Within HSE06, SnSc2Se2Te2 in No. 5 (C2 configuration) is found to have a computed energy band gap of 1.16 eV.

BaSrZr2O6 in No. 44 was studied in MACE-MPA-0 (machine-learned potential), where its atomic volume equals 14.9 Å^3/atom.